r2SCAN predicts that wz-AlN with a cation-site Sc concentration of 50% (stress-free, one quasi-random Al24Sc24N48 cell) has a unit-cell edge length a of 3.377 Å and a c of 4.881 Å.
PBEsol predicts that perovskite SrTiO3 ((001) film clamped to the lattice of CaRuO3, space group I4cm, pseudocubic axes a ≤ b) (remark: not checked against measurements) has a unit-cell edge length a of 3.808 Å, a lattice parameter b of 3.808 Å, a lattice constant c of 3.989 Å, a V_cell/Z of 57.86 Å³ and an average bond angle at the anions bridging octahedra of 168.7 deg.
LDA predicts that wurtzite AlN co-doped with Zn (8.33% of cation sites) and Hf (8.33% of cation sites) ((0001) film at -2% biaxial strain, one quasi-random Al40Zn4Hf4N48 cell) (remark: not checked against measurements) has a unit-cell edge length a of 3.081 Å and a c of 5.045 Å.
r2SCAN predicts that Cs in Im-3m has a lattice parameter along the a axis of 6.271 Å. Experiment gives Cs (Im-3m) a = 6.13 Å (bcc, 298 K).
PBEsol predicts that the 4-formula-unit perovskite SrTiO3 cell containing 2 Gd in place of Sr and 1 vacant Sr site (lowest arrangement found, stress-free, space group Pm, pseudocubic axes a ≤ b ≤ c) (remark: not checked against measurements) has a unit-cell edge length a of 3.792 Å, a lattice parameter b of 3.833 Å, a lattice constant c of 3.850 Å, a V_cell/Z of 55.95 Å³, an average bond angle at the anions bridging octahedra of 154.4 deg and a max(abs(α − 90°), abs(β − 90°), abs(γ − 90°)) of 1.1 deg.
LDA gives wurtzite AlN co-doped with Zn (16.7% of cation sites) and Hf (16.7% of cation sites) ((0001) film at +2% biaxial strain, one quasi-random Al32Zn8Hf8N48 cell) (remark: not checked against measurements) a unit-cell edge length a of 3.256 Å and a c of 4.898 Å.
HSE06 gives V-substituted orthorhombic Pca2_1 HfO2 (V on 12.5% of cation sites) compensated by vacancies on 3.12% of cation sites (stress-free, one quasi-random Hf27V4O64 cell) (remark: not checked against measurements) a unit-cell edge length a of 5.325 Å, a lattice constant b of 4.987 Å and a c of 5.073 Å.
r²SCAN+rVV10 predicts that (Ca, O)-codoped AlN in the layered hexagonal structure (buckling fixed at zero, 8.33% cation and 8.33% anion substitution, respectively) (stress-free, one quasi-random Al44Ca4N44O4 cell) (remark: not checked against measurements) has a unit-cell edge length a of 3.330 Å and a c of 4.239 Å.
r2SCAN gives wz-Al0.83Sc0.17N with a cation-site Y concentration of 16.7% (stress-free, one quasi-random Al32Sc8Y8N48 cell) (remark: not checked against measurements) a unit-cell edge length a of 3.311 Å and a c of 5.092 Å.
r²SCAN+rVV10 gives the polar Pca2₁ phase of HfO2 with 9.38 cat.% Ce (stress-free, one quasi-random Hf29Ce3O64 cell) a unit-cell edge length a of 5.261 Å, a lattice constant b of 5.060 Å and a c of 5.090 Å.
r²SCAN+rVV10 predicts that wz-GaN with a cation-site Sc concentration of 25% ((0001) film at +3% biaxial strain, one quasi-random Ga36Sc12N48 cell) (remark: not checked against measurements) has a unit-cell edge length a of 3.365 Å and a c of 5.047 Å.
r2SCAN predicts that h-BN-like GaN with 16.7% La substitution on the cation sublattice, layers constrained to be planar (clamped to the wurtzite phase's (0001) plane at -3% biaxial strain, one quasi-random Ga40La8N48 cell) (remark: not checked against measurements) has a unit-cell edge length a of 3.222 Å and a c of 6.324 Å.
r2SCAN gives wurtzite AlN with B on 16.7% of the cation sites and Lu on 16.7% of the cation sites (stress-free, one quasi-random Al32B8Lu8N48 cell) (remark: not checked against measurements) a unit-cell edge length a of 3.162 Å and a c of 4.930 Å.
PBEsol predicts that Al0.75Sc0.25N with 6.25% cation-site Si doping compensated by 2.08% cation-site vacancies in the layered-hexagonal (h-BN-type) phase, layers held planar (stress-free, one quasi-random Al32Sc12Si3N48 cell) (remark: not checked against measurements) has a unit-cell edge length a of 3.388 Å and a c of 4.245 Å.
PBEsol predicts that layered hexagonal (held flat) AlN with Lu on 33.3% of the cation sites (clamped to the wurtzite phase's (0001) plane at +3% biaxial strain, one quasi-random Al32Lu16N48 cell) (remark: not checked against measurements) has a unit-cell edge length a of 3.417 Å and a c of 4.513 Å.
r²SCAN+rVV10 predicts that polar orthorhombic (Pca21) Hf0.5Zr0.5O2 with N on 3.12% of the anion sites and compensating vacancies on 1.56% of the O sites (stress-free, one quasi-random Hf16Zr16O61N2 cell) (remark: not checked against measurements) has a unit-cell edge length a of 5.247 Å, a lattice constant b of 5.042 Å and a c of 5.082 Å.
PBEsol gives the zinc-blende phase of Al0.67Sc0.33N in which calcium substitutes for 4.17% of the cations and oxygen for 4.17% of the anions (stress-free, one quasi-random Al30Sc16Ca2N46O2 cell) (remark: not checked against measurements) a unit-cell edge length a of 4.563 Å.
LDA gives a (100) superlattice of rutile TiO2 and SiO2 (3 and 1 cation planes in turn, stress-free, space group P2/m, the ideal rutile cell's axes) (remark: not checked against measurements) a unit-cell edge length a of 4.487 Å, a lattice parameter b of 4.452 Å, a lattice constant c of 2.851 Å, a V_cell/Z of 28.48 Å³ and a max(abs(α − 90°), abs(β − 90°), abs(γ − 90°)) of 0.5 deg.
r2SCAN predicts that CsHg2 in Imma (axes a < b < c) has a lattice parameter along the a axis of 5.605 Å, a lattice parameter b of 8.759 Å and a lattice constant c of 9.383 Å.
LDA gives h-BN-like AlN with 8.33% In substitution on the cation sublattice, layers constrained to be planar (clamped to the wurtzite phase's (0001) plane at -1% biaxial strain, one quasi-random Al44In4N48 cell) (remark: not checked against measurements) a unit-cell edge length a of 3.090 Å and a c of 4.534 Å.
PBEsol gives zinc blende Al0.75Sc0.25N with Mg on 12.5% of the cation sites and compensating vacancies on 4.17% of the N sites (stress-free, one quasi-random Al30Sc12Mg6N46 cell) (remark: not checked against measurements) a unit-cell edge length a of 4.549 Å.
PBEsol gives planar-constrained hexagonal h-AlN with 4.17% of the cations replaced by Mg and 2.08% by Ta (stress-free, one quasi-random Al45Mg2TaN48 cell) (remark: not checked against measurements) a unit-cell edge length a of 3.319 Å and a c of 4.161 Å.
PBEsol gives wurtzite GaN with Lu on 16.7% of the cation sites ((0001) film at 0% biaxial strain, one quasi-random Ga40Lu8N48 cell) (remark: not checked against measurements) a unit-cell edge length a of 3.269 Å and a c of 5.238 Å.
r²SCAN+rVV10 predicts that wz-AlN with a cation-site Sc concentration of 33.3% ((0001) film at +3% biaxial strain, one quasi-random Al32Sc16N48 cell) (remark: not checked against measurements) has a unit-cell edge length a of 3.359 Å and a c of 4.772 Å.
r²SCAN+rVV10 gives layered hexagonal (held flat) AlN with Sc on 8.33% of the cation sites (clamped to the wurtzite phase's (0001) plane at -3% biaxial strain, one quasi-random Al44Sc4N48 cell) (remark: not checked against measurements) a unit-cell edge length a of 3.047 Å and a c of 4.599 Å.
PBEsol gives the 8-formula-unit anatase TiO2 supercell with 1 Hf substituted for Ti ((101) film at 0% biaxial strain, space group P-42m, the ideal anatase cell's axes) (remark: not checked against measurements) a unit-cell edge length a of 3.795 Å, a lattice parameter b of 3.795 Å, a lattice constant c of 9.704 Å and a V_cell/Z of 34.93 Å³.
LDA gives h-BN-like Al0.83Sc0.17N with 12.5% Gd substitution on the cation sublattice, layers constrained to be planar (stress-free, one quasi-random Al34Sc8Gd6N48 cell) (remark: not checked against measurements) a unit-cell edge length a of 3.434 Å and a c of 4.324 Å.
PBEsol predicts that rutile TiO2 with 1 Be for Ti and 1 interstitial Be in 8 formula units (lowest arrangement found, stress-free, space group P1, the ideal rutile cell's axes a ≤ b) (remark: not checked against measurements; the rutile cell is partly reconstructed) has a unit-cell edge length a of 4.591 Å, a lattice parameter b of 4.678 Å, a lattice constant c of 2.909 Å, a V_cell/Z of 31.23 Å³ and a max(abs(α − 90°), abs(β − 90°), abs(γ − 90°)) of 0.3 deg.
LDA gives Zn-doped zincblende Al0.75Sc0.25N (18.8% cation substitution) with charge-compensating vacancies on 6.25% of the N sites (stress-free, one quasi-random Al27Sc12Zn9N45 cell) (remark: not checked against measurements) a unit-cell edge length a of 4.499 Å.
r2SCAN gives the disordered fcc Cu0.667Zn0.333 alloy a unit-cell edge length a of 3.647 Å, an average Cu-Cu nearest-neighbor distance of 2.571 Å, a ⟨d(Cu-Zn)⟩ of 2.574 Å and an average Zn-Zn nearest-neighbor distance of 2.638 Å.
RPBE predicts that body-centered cubic Li has a lattice parameter along the a axis of 3.4803 Å. Experimentally, it has a = 3.5 Å (bcc, 298 K).
r²SCAN+rVV10 gives h-BN-like Al0.75Sc0.25N with 8.33% Y substitution on the cation sublattice, layers constrained to be planar (clamped to the wurtzite phase's (0001) plane at -2% biaxial strain, one quasi-random Al32Sc12Y4N48 cell) (remark: not checked against measurements) a unit-cell edge length a of 3.218 Å and a c of 4.691 Å.